h-boron nitride, H in an interstitial position next to a Mg-for-B substitution, lattice parameters fixed at measured values, defect charge -1, total spin 1/2, approximate point group Cs / DD-PBE0 on HSE06 geometries (remark: this charge is never the stable one) / N↑ − N↓ summed over all B atoms 0.60 electrons / N↑ − N↓ summed over all H atoms 0.00 electrons / N↑ − N↓ summed over all Mg atoms 0.18 electrons / N↑ − N↓ summed over all N atoms 0.21 electrons